Calculated properties

r2SCAN on r2SCAN+rVV10 geometries gives a free-standing slab model of the anatase (I41/amd) TiO₂ (101) surface containing 6 cation layers (Dy-doped on Ti sites in a 2×1 cell, 2 Dy and 1 O vacancy per 39 Å² cell, bare, dopants in the outermost cation layer) (remark: the same calculation in r2SCAN+rVV10 missed its lab check) a Dy segregation energy from the middle of the slab, negative values favourable of -0.327 eV per Dy.